Computed values

formula  symmetry  case  method  remark  result  experiment
chalcopyrite ZnSiP₂  I4̄2d  -  r2SCAN  -  single-crystal elastic constant C44 77.55 GPa; Poisson's ratio (Voigt–Reuss–Hill average) 0.236; longitudinal sound speed in the polycrystalline material 7.133 km s⁻¹; S-wave velocity of the polycrystalline material 4.191 km s⁻¹; Debye characteristic temperature from elastic data 519.1 K  Debye temperature = 445.2 K (calorimetric, extrapolated to 0 K)
Sc3 Si2 Zn4  P31m  gallium atom occupying a silicon lattice site, 1 in every 6 substituted  rev-vdW-DF2  doubtful: it includes the strain energy of another functional's geometry  substitution energy E_sub 0.10 eV  -
Nb4 W3  R3̄m  tantalum atom occupying a niobium lattice site (next to 5 Nb and 3 W), 1 in every 16 substituted  HSE12s  -  mean density of states in a window of roughly ±0.4 eV centred on E_F 0.754 states/eV per atom  -
YC  C2/m  (010) surface, 5.2 Å film  r2SCAN  -  mean density of states in a window of roughly ±0.2 eV centred on E_F 0.708 states/eV per atom  -
Sc3Au2CuZn3  P-62m  (10-10) surface, 12.2 Å film  r2SCAN+SOC  -  E_vac − E_F 3.67 eV  -
CuAl2-type FeSn₂  -  -  r2SCAN+rVV10  not the ground state  mean density of states in a window of roughly ±0.4 eV centred on E_F 0.479 states/eV per atom; spin polarisation of the electronic states near the Fermi level -20.42 %; largest atomic spin magnetic moment 2.416 μB  ordered moment = 1.64 μB (C16 (CuAl2 type), for Fe, 5 K)
Al2 Co1 Ni2  I4/mmm  -  EAM (force field)  doubtful: it relaxed to a cell whose proportions differ from the given one's by over 8%  compression modulus 229 GPa  -
Co1 Fe1 Ni5 Pt1  P4/mmm  -  r2SCAN  -  mean density of states in a window of roughly ±0.4 eV centred on E_F 0.856 states/eV per atom; spin polarisation of the electronic states near the Fermi level -66.25 %; largest atomic spin magnetic moment 3.086 μB  -
(001) Ag1 Sr2 surface  C2/m  15.0 Å thick layer  BEEF-vdW  -  E_vac − E_F 2.67 eV  -
Ga2 Si1 Te1  I4̄2d  germanium atom occupying a silicon lattice site, 1 in every 8 substituted  r2SCAN  -  substitution energy E_sub -0.17 eV  -
B2 Ir1 La1 Ru1  I4̄m2  -  HSE06  doubtful: it includes the strain energy of another functional's geometry  E_form -0.75 eV atom⁻¹  -
Pt4 Rh1  I4/m  -  LDA  -  mean density of states in a window of roughly ±0.4 eV centred on E_F 1.607 states/eV per atom  -